Compound	Space group	Case	Theory	Surface energy [J/m²]
ordered ScGa$_{0.5}$Al$_{2.5}$(113) slab	#123	-	r²SCAN+rVV10	1.55
ordered PtHg$_{0.25}$Zn$_{0.75}$(001) slab	#129	-	r2SCAN	0.28
Zn(OH)2·H2O	Cc	(010) surface	r2SCAN	0.36
FeMnSi$_2$(101) slab	#4	-	r2SCAN	1.95